Ir(111) with adsorbed cyclo-C(CH2)CHCHCHCH; optB88-vdW//rev-vdW-DF2 (remark: the same calculation in rev-vdW-DF2 missed its lab check); energy of adsorption (negative = exothermic): -3.51 eV; formation energy relative to CH4(g) and H2(g): 4.26 eV
amorphous Al2O3 surface with an OH density of 7.2 nm⁻², (tert-butyl)(dimethylamino)dimethylsilane adsorbed, 1.11 nm² slab cell, gas phase at 10 Pa; transition-state theory on optB88-vdW//r²SCAN+rVV10 (remark: not checked against measurements; one patch of a glass that a learned potential made; the slab has a lower form); log10(equilibrium coverage) of the molecularly adsorbed species at 250 °C, as a fraction of sites and with reactions neglected: -3.7
reaction CoCp2* → Co(cyclo[CCHCHCHCH])(Cp)* + H* on Co/Si-terminated CoSi(100) precovered with 20.5 Co per nm², supercell area of 1.56 nm²; RPBE//rev-vdW-DF2 (remark: may include the slab's own magnetism; it may split as it lands); ETS − EIS, with the adsorbed reactant as initial state: 1.09 eV
amorphous InGaZnO4, Zn atom (bonded to 4 O; to 3 O without the defect; 2.62 Å from the defect) at interstitial H (charge +1; as a hydroxyl; nearest metals Zn at 2.3 Å, Zn at 2.6 Å, Zn at 2.6 Å, Zn at 2.7 Å and Ga at 2.8 Å); r2SCAN (remark: such values missed their lab check; a learned potential made the glass); nuclear quadrupole coupling constant C_Q of ⁶⁷Zn: -28.8 MHz; EFG tensor asymmetry: 0.69